Simulation summary

When the (010) face of orthorhombic HgMgS$_{2}$ (Pmc2$_{1}$, #26) (t$_{film}$ = 14.0 Å) is calculated with PBEsol+D3 (remark: doubtful: it includes the strain energy of another functional's geometry), the γ$_{surf}$ is 0.47 J/m^2.
We ran WC on the (100) face of tetragonal SnRhSr (P4/nmm, #129) (t$_{film}$ = 9.0 Å) (remark: doubtful: it includes the strain energy of another functional's geometry) and found that its γ$_{surf}$ is 0.81 J/m^2.
We ran PBEsol on the (100) surface of La2AgCu (Pmn21) (9.4 Å film) and found that its γ$_{surf}$ is 1.01 J/m^2.
When the (10-10) surface of AuBi (P63/mmc) (4.0 Å film) is calculated with PBEsol, the γ$_{surf}$ is 0.41 J/m^2.
We ran LDA on the (001) face of orthorhombic PtScMg (Pnma, #62) (t$_{film}$ = 8.3 Å) (remark: doubtful: it includes the strain energy of another functional's geometry) and found that its γ$_{surf}$ is 1.36 J/m^2.
When the (100) face of tetragonal MnMgGe (P4/nmm, #129) (t$_{film}$ = 5.7 Å) is calculated with LDA (remark: doubtful: it includes the strain energy of another functional's geometry), the γ$_{surf}$ is 1.55 J/m^2.
We ran r2SCAN on the (010) face of orthorhombic Ga$_{2}$CaSr (Amm2, #38) (t$_{film}$ = 4.1 Å) (remark: doubtful: it includes the strain energy of another functional's geometry) and found that its γ$_{surf}$ is 0.63 J/m^2.
When the (010) face of monoclinic RuLaSi$_{2}$ (P2$_{1}$/m, #11) (t$_{film}$ = 8.2 Å) is calculated with HISS+SOC (remark: doubtful: it includes the strain energy of another functional's geometry), the γ$_{surf}$ is 1.59 J/m^2.